First-principles data

GeO$_{6}$TiZn$_{2}$ (No. 146) was studied in rigid-ion Morse (force field), where its polycrystalline transverse sound velocity equals 4.391 km/s and its θ$_{D}$ from elastic constants equals 681.2 K.
CdGa$_{4}$O$_{8}$Zn (No. 12) was studied in GGA-PBEsol, where its polycrystalline transverse sound velocity equals 3.349 km/s and its θ$_{D}$ from elastic constants equals 504.9 K.
Co$_{4}$FeMn (No. 156) was studied in GGA-PBEsol, where its polycrystalline transverse sound velocity equals 3.546 km/s and its θ$_{D}$ from elastic constants equals 540.6 K.
CaO$_{4}$SnSr (No. 26) was studied in rigid-ion Morse (force field), where its polycrystalline transverse sound velocity equals 3.280 km/s and its θ$_{D}$ from elastic constants equals 450.8 K.
Ge7Si3 (R3m) was studied in GGA-PBEsol, where its polycrystalline transverse sound velocity equals 3.461 km/s and its θ$_{D}$ from elastic constants equals 407.3 K.
Within GGA-PBEsol, monoclinic Al2As3CdGeSb (Cm) is found to have a polycrystalline transverse sound velocity of 2.550 km/s and a θ$_{D}$ from elastic constants of 288.6 K.
Within GGA-PBEsol, TaMoCo2 (Cmmm) is found to have a polycrystalline transverse sound velocity of 2.581 km/s and a θ$_{D}$ from elastic constants of 367.3 K.
Within GGA-PBEsol, YNi3Mn2 (P6/mmm) is found to have a polycrystalline transverse sound velocity of 3.171 km/s and a θ$_{D}$ from elastic constants of 435.2 K.
Within PET-OMat-S (machine-learned potential), Sc3Co6CdIn2 (C2/m) is found to have a polycrystalline transverse sound velocity of 2.670 km/s and a θ$_{D}$ from elastic constants of 360.8 K.
ordered Ta$_{3}$Se$_{0.5}$S$_{0.5}$ (No. 200) was studied in HSE, where its polycrystalline transverse sound velocity equals 2.406 km/s and its θ$_{D}$ from elastic constants equals 313.2 K.
ScGaAlN3 (Imm2) was studied in GGA-PBEsol, where its polycrystalline transverse sound velocity equals 5.143 km/s and its θ$_{D}$ from elastic constants equals 796.8 K.
Within GGA-PBEsol, MoNb$_{2}$P$_{6}$V$_{2}$W (No. 146) is found to have a polycrystalline transverse sound velocity of 4.251 km/s and a θ$_{D}$ from elastic constants of 578.6 K.